compound  system  theory  remark  result
non-crystalline In-Ga oxide of metal composition In:Ga = 1:5  O atom (bonded to 3 Ga; to 1 In and 2 Ga without the defect; 2.00 Å from the defect) at an O vacancy with one H 3.0 Å away (charge -1; as H on metal; the missing O was bonded to 3 Ga; the metals nearest to the vacant site are Ga at 1.4 Å, Ga at 1.7 Å, Ga at 2.2 Å, Ga at 3.5 Å and Ga at 3.5 Å)  HSE06 on r2SCAN geometries  such values missed their lab check; a learned potential made the glass; metals trap two of the electrons, and in HSE06 such forms are almost never as stable as charge +1; includes a lasting rearrangement of the glass; the sign means little, as η is near 1  quadrupole coupling C_Q of ¹⁷O 4.51 MHz
amorphous Ga-Zn oxide (Ga:Zn = 1:2)  O atom (of a hydroxyl; neighbours Zn at 2.00 Å (which has 4 O), Zn at 2.05 Å (4 O), Zn at 2.34 Å (5 O); H at 0.981 Å; 0.98 Å from the defect) at interstitial H (charge +1; as a hydroxyl; nearest metals Zn at 2.3 Å, Zn at 2.4 Å, Ga at 2.6 Å, Zn at 2.7 Å and Zn at 3.1 Å)  DFT-r2SCAN  such values missed their lab check; a learned potential made the glass; includes a lasting rearrangement of the glass  quadrupole coupling C_Q of ¹⁷O -4.78 MHz; field-gradient asymmetry η 0.10
amorphous In2O3  O atom (bonded to 3 In; 2.84 Å from the defect) at an O vacancy holding two H (charge 0; as two H on metals; the missing O was bonded to 4 In; nearest metals In at 2.0 Å, In at 2.2 Å, In at 2.3 Å, In at 2.4 Å and In at 3.3 Å)  DFT-r2SCAN  such values missed their lab check; a learned potential made the glass  quadrupole coupling C_Q of ¹⁷O 4.95 MHz; field-gradient asymmetry η 0.60
amorphous In-Zn oxide (In:Zn = 5:1)  O atom (bonded to 4 In; 3.47 Å from the defect) at an O vacancy with one H 2.1 Å away (charge -1; as H on metal; the missing O was bonded to 3 In; the metals nearest to the vacant site are In at 1.7 Å, In at 1.8 Å, In at 2.2 Å, In at 3.6 Å and In at 3.9 Å)  DFT-r2SCAN  such values missed their lab check; a learned potential made the glass; the structure isn't a minimum in HSE06; metals trap two of the electrons, and in HSE06 such forms are almost never as stable as charge +1  quadrupole coupling C_Q of ¹⁷O 3.56 MHz; field-gradient asymmetry η 0.54
amorphous 3:2:1 indium-gallium-zinc oxide  O atom (bonded to 1 In, 1 Ga and 1 Zn at 1.83 to 2.25 Å), quenched sample no. 4, free of defects  LAK on r2SCAN geometries  such values missed their lab check; a learned potential made the glass  quadrupole coupling C_Q of ¹⁷O 4.85 MHz
amorphous 2:1:2 indium-gallium-zinc oxide  O atom (bonded to 2 In and 1 Zn; 3.13 Å from the defect) at an O vacancy (charge 0; the missing O was bonded to 1 In, 1 Ga and 1 Zn; nearest metals Ga at 1.7 Å, Zn at 1.8 Å, Zn at 2.6 Å, In at 2.9 Å and Ga at 3.7 Å)  DFT-r2SCAN  such values missed their lab check; a learned potential made the glass  quadrupole coupling C_Q of ¹⁷O 5.25 MHz; field-gradient asymmetry η 0.28
non-crystalline In-Zn oxide of metal composition In:Zn = 1:2  O atom (bonded to 2 In and 2 Zn at 1.93 to 2.35 Å), quenched sample no. 3, free of defects  LAK on r2SCAN geometries  such values missed their lab check; a learned potential made the glass  quadrupole coupling C_Q of ¹⁷O 1.52 MHz
non-crystalline In-Zn oxide of metal composition In:Zn = 2:1  O atom (bonded to 3 In and 1 Zn; 2.84 Å from the defect) at interstitial H (charge -1; as a hydroxyl; nearest metals In at 2.5 Å, Zn at 2.5 Å, In at 2.6 Å, In at 2.7 Å and In at 3.0 Å)  HSE06 on r2SCAN geometries  such values missed their lab check; a learned potential made the glass; it may ionize in a larger cell; metals trap two of the electrons, and in HSE06 such forms are almost never as stable as charge +1  quadrupole coupling C_Q of ¹⁷O 4.11 MHz
amorphous 1:2:1 indium-gallium-zinc oxide  O atom (bonded to 1 In, 2 Ga and 1 Zn; 2.98 Å from the defect) at interstitial H (charge +1; as a hydroxyl; nearest metals Ga at 2.4 Å, Ga at 2.5 Å, Zn at 2.9 Å, In at 3.1 Å and Ga at 3.2 Å)  LAK on r2SCAN geometries  such values missed their lab check; a learned potential made the glass; the sign means little, as η is near 1  quadrupole coupling C_Q of ¹⁷O -1.22 MHz
non-crystalline Ga-Zn oxide of metal composition Ga:Zn = 5:1  O atom (bonded to 3 Ga at 1.87 to 2.06 Å), quenched sample no. 3, free of defects  r2SCAN with semicore states  such values missed their lab check; a learned potential made the glass  quadrupole coupling C_Q of ¹⁷O 5.01 MHz
amorphous Ga-Zn oxide (Ga:Zn = 2:1)  O atom (bonded to 2 Ga and 1 Zn; 3.00 Å from the defect) at an O vacancy (charge 0; the missing O was bonded to 2 Ga and 1 Zn; nearest metals Ga at 1.7 Å, Zn at 1.7 Å, Ga at 2.4 Å, Ga at 3.2 Å and Ga at 3.5 Å)  LAK on r2SCAN geometries  such values missed their lab check; a learned potential made the glass  quadrupole coupling C_Q of ¹⁷O 4.01 MHz
non-crystalline In-Ga oxide of metal composition In:Ga = 1:2  O atom (bonded to 2 In and 1 Ga; to 2 In and 2 Ga without the defect; 3.68 Å from the defect) at interstitial H (charge -1; as a hydroxyl; nearest metals Ga at 2.5 Å, Ga at 2.6 Å, In at 2.8 Å, In at 3.0 Å and In at 3.1 Å)  LAK on r2SCAN geometries  such values missed their lab check; a learned potential made the glass; metals trap two of the electrons, and in HSE06 such forms are almost never as stable as charge +1; includes a lasting rearrangement of the glass  quadrupole coupling C_Q of ¹⁷O 4.55 MHz
amorphous In-Zn oxide (In:Zn = 1:5)  O atom (bonded to 4 Zn at 1.96 to 2.08 Å) (the higher in coupling of 2 such), defect-free, quenched sample 5  r2SCAN with semicore states  such values missed their lab check; a learned potential made the glass  quadrupole coupling C_Q of ¹⁷O -2.16 MHz
non-crystalline In-Ga oxide of metal composition In:Ga = 3:1  O atom (bonded to 2 In and 1 Ga; 2.84 Å from the defect) at an O vacancy holding one H (charge +1; as H on metal; the missing O was bonded to 2 In and 2 Ga; nearest metals Ga at 1.9 Å, In at 2.3 Å, Ga at 2.4 Å, In at 2.5 Å and Ga at 3.4 Å)  DFT-r2SCAN  such values missed their lab check; a learned potential made the glass; the structure isn't a minimum in HSE06; includes a lasting rearrangement of the glass  quadrupole coupling C_Q of ¹⁷O 5.28 MHz; field-gradient asymmetry η 0.14
non-crystalline In-Ga oxide of metal composition In:Ga = 2:1  O atom (bonded to 3 In and 1 Ga; 2.43 Å from the defect) at an O vacancy holding one H (charge -1; as H on metal; the missing O was bonded to 2 In and 1 Ga; nearest metals Ga at 1.9 Å, In at 2.2 Å, In at 2.3 Å, In at 3.0 Å and In at 3.6 Å)  LAK on r2SCAN geometries  such values missed their lab check; a learned potential made the glass; it may ionize in a larger cell; metals trap two of the electrons, and in HSE06 such forms are almost never as stable as charge +1; includes a lasting rearrangement of the glass  quadrupole coupling C_Q of ¹⁷O -1.77 MHz
amorphous 2:3:1 indium-gallium-zinc oxide  O atom (bonded to 2 In, 1 Ga and 1 Zn; 3.72 Å from the defect) at an O vacancy with one H 5.5 Å away (charge +1; as H on metal; the missing O was bonded to 1 In and 2 Ga; the metals nearest to the vacant site are Ga at 1.8 Å, Ga at 2.1 Å, In at 2.3 Å, Ga at 2.8 Å and Ga at 3.3 Å)  DFT-r2SCAN  such values missed their lab check; a learned potential made the glass; the sign means little, as η is near 1  quadrupole coupling C_Q of ¹⁷O -2.29 MHz; field-gradient asymmetry η 0.92